crystal; symmetry; theory; remark; direction-averaged hole mass m_h (harmonic mean) [mₑ]
InAlO3; P2_1/m; mTASK; doubtful; 1.545